DFT results

Crystal & Space group & Case & Functional & Density of states N(E) averaged over approximately EF ± 0.2 eV [states/eV per atom] \\
\hline
TiAl & I41/amd & (001) surface, 10.9 Å film & GGA-PBEsol & 0.805 \\
BaZrIr & P4/nmm & - & vdW-DF3-opt1 & 0.989 \\
SrIn2Bi & Pmmn & (001) surface, 15.2 Å film & HSE & 0.338 \\
MgLaRhSi2 & I-4m2 & - & vdW-DF-cx & 0.426 \\